Within PBEsol+DMFT, monoclinic Co₂TeSeS₂ (space group P2₁) (periodic 2/2 multilayer) is found to have a largest instantaneous d-shell magnetic moment of 1.447 μB.